Simulation summary

Within HSE, the yttrium vacancy paired with nitrogen at the oxygen position (V_Y–N_O) in cubic Y2O3 (charge -1, spin 1/2, on the Y site with 6 O at a mean 2.28 Å, about C1 symmetry, nucleus: Y with 5 O at 2.21 to 2.34 Å and 1 N at 2.55 Å, 2.55 Å from the atom with the most spin) (remark: this charge is never the stable one; the isotropic part lacks core polarization) is found to have a ⁸⁹Y Fermi contact coupling a_iso of 5.84 MHz and a ⁸⁹Y dipolar hyperfine coupling constant T (A∥ = A_iso + 2T) of -0.43 MHz.